Simulation summary

[r²SCAN+rVV10] PbCdSe2 in R3m, P substituting for Se (3-fold site), 1 in 14: lattice parameter a = 4.210 Å, c lattice constant = 23.18 Å, ⟨d⟩ from the doped site to its 3 NNs = 2.537 Å, relative change in volume per atom = -0.574 %